Computed values

Task: estimate the r2SCAN result for the (100) facet of monoclinic Ba3Cu2Ag4 (space group C2/m) (top layer Ag, then Cu).
Answer: work function Φ 3.33 eV

Task: estimate the r2SCAN result for the (10-12) surface of TbAuGe (space group P63mc) (ending in half a plane of Au over Ge and 2 Tb).
Answer: work function Φ 3.48 eV

Task: estimate the r2SCAN result for the (100) facet of cubic MnInCr4S8 (space group F-43m) (top layer In, then Cr2S2).
Answer: work function Φ 4.20 eV

Task: estimate the r²SCAN+rVV10 result for the (10-11) facet of rhombohedral Hg5Se4S (space group R3m) (top layer a half layer of Hg, then Se, Hg, Se, Hg, Se, Hg and S).
Answer: work function Φ 5.34 eV

Task: estimate the r2SCAN result for the (0001) surface of GdAuSn (space group P63mc) (ending in Gd over Au).
Answer: work function Φ 2.24 eV

Q: What does r2SCAN give for the (112) facet of tetragonal YCuP2 (space group P4/nmm) (top layer P, then Y)?
A: The work function Φ is 4.18 eV.

Task: estimate the r2SCAN result for the (110) facet of cubic Ti6PdSb (space group Pm-3) (top layer a half layer of PdSb, then 2 Ti).
Answer: work function Φ 3.90 eV

Q: What does r2SCAN give for the (111) facet of cubic HfRh3 (space group Pm-3m) (top layer HfRh3, then HfRh3)?
A: The work function Φ is 4.53 eV.